First-principles data

r2SCAN with HSE06 band edges run on ordered Ge0.25Si0.75 [P-4m2, #115], In replacing Si, ordered alloy, host site 2g (neighbors: 2 × Si, 2 × Ge, ⟨d⟩ = 2.38 Å) (remark: this method missed its lab check) finished: most positive stable charge state = 0.00 e, lowest stable net charge = -1 e
r2SCAN on r2SCAN+rVV10 geometries run on fluorinated wurtzite ZnO(10-10), with 11.9 F per nm², reacted MoO2Cl2 (split into ClMoO2 (on F, O and Zn) and Cl (on Zn)), coverage 0.75 per nm² (remark: the surface is metastable, as it has a lower form; other products may be lower) finished: change in the vacuum energy level from the adsorbate-free to the adsorbate-covered surface = -0.28 eV
B3LYP-D4/C-PCM run on the intermediate in the aqueous cleavage of the Mo-O bond of MoO2(OH)-OMoO2OH (a cluster model of MoO3) by NH3, 3 further explicit waters, etchant at 1 mol/L, a path on which the metal first binds the new group; at this point: with the bond whole and a new group other than water on the metal finished: r(Mo–O_leaving) = 1.927 angstrom, new-bond length d(Mo–N) = 2.256 angstrom, angle subtended at the central atom by the added group and the leaving group = 78 degrees
r2SCAN-D4//ωB97X-D3(BJ) run on gaseous c-C4HF7, name: heptafluorocyclobutane (remark: this method's mean absolute error is over its lab check's limit) finished: vertical IE = 11.17 eV
scalar-relativistic PBE0 run on an isolated pair of neutral Cr and Xe atoms, lowest electronic state found, relative to the separate atoms (remark: not checked against measurements) finished: E_int at R = 0.7 Å = 652.7 eV, E_int at R = 0.8 Å = 410.9 eV, E_int at R = 0.9 Å = 269.3 eV, E_int at R = 1 Å = 178.0 eV, E_int at R = 1.1 Å = 117.5 eV, E_int at R = 1.2 Å = 79.57 eV
HSE06 at r2SCAN's lattice run on m-HfO2, N replacing O adjacent to Ba replacing Hf, charge +3, at a 3-fold site of O, C1 symmetry, local vibrational mode: the highest of 2, mainly a stretch of O-N (remark: its lab check passed, but had no case like this) finished: ν_harm = 1457 cm^-1
optB88-vdW//rev-vdW-DF2 run on BCl3/Ir(111) adsorption system (remark: the same calculation in rev-vdW-DF2 missed its lab check on binding energies) finished: harmonic free energy of adsorption at 10 Pa and 200 °C = 0.03 eV, harmonic free energy of adsorption at 10 Pa and 300 °C = 0.28 eV, harmonic free energy of adsorption at 10 Pa and 400 °C = 0.53 eV
LDA run on SnS-type monolayer of GeSe in its polar form, doped by two symmetric gates, carriers at 300 K, atoms held fixed (remark: not checked against measurements; rough if the carriers fill a light pocket) finished: Fermi level relative to the valence band maximum at a hole density of 10×10¹³ cm⁻² = -474 meV, Fermi level relative to the valence band maximum at a hole density of 3×10¹³ cm⁻² = -230 meV, Fermi level relative to the valence band maximum at a hole density of 1×10¹³ cm⁻² = -140 meV, EF − E_CBM at an electron doping of 1×10¹³ cm⁻² = 34 meV, EF − E_CBM at an electron doping of 3×10¹³ cm⁻² = 114 meV
rev-vdW-DF2 on r2SCAN+rVV10 geometries run on one Mo atom on free-standing monolayer h-BN with a 21.8° tilt boundary of pentagons and heptagons, with N-N bonds (remark: the same calculation in r2SCAN+rVV10 missed its lab check) finished: maximum binding energy over all sites, relative to the free atom (positive = bound) = 2.11 eV, relative energy of the deepest site (zero: adatom on pristine sheet) = -1.85 eV
PBE0-D3(BJ)//ωB97X-D3(BJ) run on the gas-phase dissociation GaMe(nPr) → Ga(nPr) + CH3 (remark: not checked against measurements) finished: bond dissociation energy D_0 = 1.50 eV
PBE0-D3(BJ) run on gas-phase reaction WEt5 → WHEt4 + C2H4 (remark: not checked against measurements; the saddle lies below the separated products) finished: Δ‡H at 298 K (one step) = 97.3 kJ/mol, STS − S_reactants at 298 K and 1 bar, single step = -14 J/(mol K)
harmonic transition-state theory on rev-vdW-DF2 run on splitting of Mo(C2H4)I3* into co-products MoI3* and C2H4* on the (110) face of molybdenum (remark: this method missed its lab check on barriers; the barrier may be far too high, as the path may not begin at the reactant's lowest pose; only an estimate, as no saddle converged) finished: log10 of the forward rate constant in s⁻¹ at 200 °C = 6.8, log10 of the forward rate constant in s⁻¹ at 300 °C = 7.9, log10 of the forward rate constant in s⁻¹ at 400 °C = 8.7
r²SCAN run on cubic Y2O3 [Ia-3, #206], Sb replacing Y, q = -2, 6-fold coordinated Y site, host Y–O bond lengths 2.25–2.33 Å (remark: such values missed their lab check, which had only other elements) finished: Y 3d binding energy shift relative to defect-free bulk in the initial-state approximation (single atom 4.1 Å from the defect centre) = -0.69 eV, Y 3d binding energy shift relative to defect-free bulk in the initial-state approximation (single atom 4.2 Å from the defect centre) = -0.62 eV, Y 3d binding energy shift relative to defect-free bulk in the initial-state approximation (single atom 4.6 Å from the defect centre) = -0.63 eV
r2SCAN-D4//ωB97X-D3(BJ) run on the gas-phase dissociative ionization e⁻ + SiCl2(OMe2) → SiCl(OMe2)⁺ + Cl + 2 e⁻ (remark: not checked against measurements) finished: thermochemical onset at 0 K = 10.36 eV
HSE06 on r2SCAN geometries run on amorphous ternary oxide containing indium and zinc in a mole ratio of 5 to 1, O atom (bonded to 4 In; 3.57 Å from the defect) at interstitial H (charge -1; as H on metal; nearest metals In at 1.9 Å, In at 2.0 Å, In at 2.2 Å, In at 3.2 Å and Zn at 3.3 Å) (remark: such values missed their lab check; a learned potential made the glass; usually not the lowest form at this charge) finished: nuclear quadrupole coupling constant C_Q of ¹⁷O = 2.75 MHz
r2SCAN+rVV10 run on non-crystalline MgSiO3, reaction Si-O + HF → Si-F + H-O of one molecule with one Si-O bond, at one 1.65 Å bond picked for a low transition state, with the attacked Si bonded to 4 O, and the leaving O to 1 Si and 2 Mg at angles of 93° and 113° to the bond, before the molecule comes (remark: a learned potential made the glass) finished: net atomic charge on the attacked Si (Bader) = 3.22 e, Bader charge of the leaving oxygen = -1.64 e
RPBE on rescaled r2SCAN geometries run on CuAl2 [I4/mcm, #140], N_i–N_i defect pair, θ-phase supercell with 96 sites, d(N–N) = 4.94 Å, no host neighbors in common, N–Al CN = 4 for each N (remark: not checked against measurements; may not be converged with the k-mesh) finished: Eb (positive if bound) = -0.010 eV
ωB97M-V/C-PCM//B3LYP-D4 run on the aqueous cleavage of the Si-N bond of Si(NH2)2(OH)-NHSiH3 (a cluster model of silicon nitride) by water (helped by H2PO4⁻), 3 further explicit waters, etchant at 1 mol/L, an alternative to the lowest path found, associative path (remark: this method missed its lab check; ωB97M-V's Si-N barriers are far below those from measured etch rates) finished: Δ‡G at 25 °C (greatest increase from the reactants or any preceding local minimum) = 59.5 kJ/mol
RPBE ΔSCF on r2SCAN+rVV10 geometries run on clean TiN(100), C atom (in C8H10O2Ru; bonded to O and Ru; C-O 1.20 Å, C-Ru 1.84 Å) of the adsorbed product of the step Ru(dmbd)(CO)3 → Ru(dmbd)(CO)2* + CO* (dmbd = 2,3-dimethylbutadiene), surface coverage 0.86 nm⁻² (remark: not checked against measurements; the product may have lower forms) finished: C 1s core-level shift (work function of the adsorbate-free surface added) with respect to C bound to O and Ru in gaseous Ru(dmbd)(CO)3 = -4.48 eV
PBE0-D4//rev-vdW-DF2 run on solid C8H20Sb2 (SMILES C[CH2][Sb]([CH2]C)[Sb]([CH2]C)[CH2]C), molecular crystal, space group P-1, 2 formula units per primitive cell (remark: the same calculation in rev-vdW-DF2 missed its lab check on differences between like compounds; the crystal's bond lengths may be wrong, to judge by measurements) finished: electronic sublimation energy (no vibrational corrections) = 101.8 kJ/mol, molar sublimation enthalpy Δ_subH_m(298 K) = 98.1 kJ/mol, D4 dispersion contribution to the static sublimation energy = 102.6 kJ/mol
r2SCAN+rVV10 run on a free-standing (011) film of 8 cation layers cut from antipolar orthorhombic (Pbca) ZrO2, indexed on a 10.1 × 5.3 × 5.1 Å cell, with 3 H2O taken up on each face per 74 Å² cell (remark: not checked against measurements; sensitive to the arrangement of H) finished: average bond length in cation layer 1 from the surface with the higher vacuum level = 2.104 angstrom, average bond length in cation layer 2 from the surface with the higher vacuum level = 2.151 angstrom, average bond length in cation layer 3 from the surface with the higher vacuum level = 2.149 angstrom, average bond length in cation layer 4 from the surface with the higher vacuum level = 2.151 angstrom, average bond length in cation layer 5 from the surface with the higher vacuum level = 2.151 angstrom, average bond length in cation layer 6 from the surface with the higher vacuum level = 2.149 angstrom
r2SCAN-D4/SMD//B3LYP-D4 run on H2O + SnH3(GeH3) → GeH3(OH) + SnH4 (in water), non-ionized species at 1 mol·L⁻¹ in pure water, solvent not modeled explicitly (remark: checked against only a few measurements) finished: ΔrG(25 °C) = 19.7 kJ/mol
r2SCAN+rVV10//rev-vdW-DF2 run on solid Sn(tBu)2(C5H4NSe)2 (C5H4NSe has SMILES [Se-]c1ccccn1), molecular crystal, space group C2, 1 formula unit per primitive cell (remark: the same calculation in rev-vdW-DF2 missed its lab check on differences between like compounds; melting and decomposition are ignored) finished: log₁₀(P_sat/Pa) at 25 °C = -8.7, log₁₀(P_sat/Pa) at 175 °C = -0.2, log₁₀(P_sat/Pa) at 225 °C = 1.5, log₁₀(P_sat/Pa) at 275 °C = 2.8, sublimation point at 1 Torr = 520 K
PBEsol ΔSCF on r2SCAN+rVV10 geometries run on clean NiSi(010) (Pnma setting, b the shortest axis), Si atom (in Cl4Si2; bonded to 2 Cl and Si, and to Si of the surface) of reacted Si2Cl6 (split into Cl4Si2 (on Ni and Si) and 2 × Cl (on Si)), surface coverage 0.89 nm⁻² (remark: its lab check passed, but had no case like this; the thin slab distorts; the surface is metastable, as it has a lower form; other products may be lower) finished: binding energy of the Si 2p3/2 photoemission line (zero at the Fermi level, calibrated using one measured line) = 100.94 eV, silicon 2p3/2 core-electron binding energy shift (ΔCEBE) from the same level in the substrate = 1.17 eV